We ran r2SCAN+rVV10 on a free-standing (011) slab of polar orthorhombic (Pca21) Hf0.5Zr0.5O2 with 12 cation layers (adsorbed OH⁻/H⁺ pairs at 1 per 37 Å² (anion on the positive face, cation on the negative), alternately stacked Hf and Zr planes, polar direction parallel to c) (remark: not checked against measurements) and found that its interlayer spacing between cation layers 1 and 2 (numbered from the positively polarized surface) is 1.387 Å, its interlayer spacing between cation layers 2 and 3 (numbered from the positively polarized surface) is 1.977 Å, its interlayer spacing between cation layers 3 and 4 (numbered from the positively polarized surface) is 1.727 Å, its interlayer spacing between cation layers 4 and 5 (numbered from the positively polarized surface) is 1.826 Å, its interlayer spacing between cation layers 5 and 6 (numbered from the positively polarized surface) is 1.760 Å and its interlayer spacing between cation layers 6 and 7 (numbered from the positively polarized surface) is 1.802 Å. When a free-standing (111) slab of nonpolar orthorhombic (Pbcn) HfO2 with 4 cation layers (4.9 x 5.7 x 5.2 Å reference cell for hkl, uncovered surfaces) is calculated with r2SCAN+rVV10 (remark: not checked against measurements; it may have no barrier to the lower form; only metastable), the mean interplanar spacing of cation planes 1 and 2 over both film surfaces, indexed from each surface inwards is 3.017 Å and the mean interplanar spacing of cation planes 2 and 3 over both film surfaces, indexed from each surface inwards is 3.036 Å. We ran r2SCAN+rVV10 on an m-ZrO2 (110) slab in vacuum (P21/c, 8 cation layers) (1 × (O → 2 Cl) per face per cell, cell area 39 Å²) (remark: not checked against measurements) and found that its mean interplanar spacing of cation planes 1 and 2 over both film surfaces, indexed from each surface inwards is 1.457 Å, its mean interplanar spacing of cation planes 2 and 3 over both film surfaces, indexed from each surface inwards is 2.159 Å, its mean interplanar spacing of cation planes 3 and 4 over both film surfaces, indexed from each surface inwards is 1.508 Å and its mean interplanar spacing of cation planes 4 and 5 over both film surfaces, indexed from each surface inwards is 2.134 Å.